Computed values

Within PBEsol+SOC, FeNi7 (Fm-3m) is found to have a magnetization M of 0.9 Bohr magnetons per atom.
Within HSE, AlSb (biaxially strained by +1.5% in the (110) plane, cell otherwise fixed) is found to have a calculated direct band gap of 1.909 eV. Experimentally, AlSb (F-43m) has a smallest direct gap of 2.22 eV (single crystal, 300 K, p-type, electroreflectance).
Within GGA-PBEsol, Sc4CNO2 (I4/mmm, tetragonal) is found to have a calculated bandgap of 0.0 eV.
V2O (P-3m1, trigonal) was studied in r²SCAN, where its density equals 6.279 g/cm^3, its average nearest-neighbor distance ⟨dNN⟩ equals 2.072 Å, its lattice constant a equals 2.675 Å, its cell parameter along the c axis equals 5.032 Å and its average distance from the V site to its 3 nearest neighbors equals 2.072 Å.
Within r²SCAN, AgNi2VS4 (P-42m, tetragonal) is found to have a mean atomic volume of 21 Å3/atom.
Within GGA-PBEsol, kesterite-type Cu2ZnGeTe4 ((001) plane strained biaxially by -0.5%) is found to have a lowest zone-center optical phonon frequency (negative if imaginary) of 52.86 cm^-1.
Within GW (G₀W₀@HSE06), wurtzite BeO (uniaxial strain ∥ [1-100]: -1%) is found to have a calculated bandgap of 11.3 eV. Experimentally, unstrained BeO (P63mc) has a band gap of 10.59 eV (ground-state structure, not zinc-blende).
Nb3Ru (Fm-3m, cubic) was studied in RPA@r2SCAN, where its formation energy per atom equals -0.2 eV/atom.
Within PBEsol+SOC, Ti6SnTe2 (P-62m, hexagonal) is found to have a D(E) averaged from about 0.2 eV below to about 0.2 eV above EF of 1.315 states/eV per atom, a maximum local spin moment of 0.186 Bohr magnetons and a maximum absolute m_orb over all atomic sites of 0.010 Bohr magnetons.
Cd2PtAg (Pmmm, orthorhombic) (same cell size and shape as Mg2PtAg) was studied in LDA (VWN), where its D(E) averaged from about 0.2 eV below to about 0.2 eV above EF equals 0.308 states/eV per atom and its ⟨vF⟩ equals 9.562 10⁵ m/s.
Within rVV10, 1T-CrS2 is found to have a D(E) averaged from about 0.4 eV below to about 0.4 eV above EF of 0.664 states/eV per atom, a spin polarization near EF of 81.65 %, a highest Γ-point phonon frequency of the simulation cell of 322.2 cm^-1 and a maximum local spin moment of 2.297 Bohr magnetons.
Within r2SCAN+SOC, TaW2 (Cmcm, orthorhombic) is found to have a mean atomic volume of 16 Å3/atom.
GaAl2Te3 (C2/m, monoclinic) was studied in PET-OMAD-S+D3(BJ) (machine-learned potential), where its mean atomic volume equals 28 Å3/atom.
Within r²SCAN, Sr3S2Se (P-3m1, trigonal) (remark: without LO-TO splitting) is found to have a highest phonon wavenumber at q = 0 (without LO–TO splitting) of 259 cm^-1.
Within PET-OMAD-S (machine-learned potential), KScTe2 (P-3m1, trigonal) is found to have a lowest zone-center optical phonon frequency (negative if imaginary) of 88.93 cm^-1.
Ta5VC3 (P3m1, trigonal) was studied in MACE-MPA-0 (machine-learned potential), where its mean atomic volume equals 13 Å3/atom.
ZrTiNb2N2 (Pm, monoclinic) was studied in r2SCAN-L (remark: doubtful: it includes the strain energy of another functional's geometry), where its formation energy per atom equals -1.2 eV/atom.
Within r²SCAN, BaMgZnGa2 (I-4m2, tetragonal) is found to have a lowest zone-center optical phonon frequency (negative if imaginary) of 87.14 cm^-1.
KLiCdO2 (C2/m) was studied in MACE-MPA-0+D3(BJ) (machine-learned potential), where its formation energy per atom equals -1.5 eV/atom.
La2NiAg (R3m) was studied in r²SCAN, where its formation energy per atom equals -0.2 eV/atom.
Within PET-MAD-S 1.6 (machine-learned potential), In2SnSe5 (P1, triclinic) is found to have a B0 of 17 GPa.
Within HSEsol, MgHgTe2 (P3m1) is found to have a calculated direct band gap of 0.904 eV.
Within PET-OMAD-S (machine-learned potential), Cu2ZnSiSe2Te2 (Fmm2, orthorhombic) (uniaxial strain ∥ [001]: +1%) is found to have a mean atomic volume of 23 Å3/atom.
HfZrW2Ge2 (I4mm, tetragonal) was studied in r²SCAN, where its calculated bandgap equals 0.0 eV.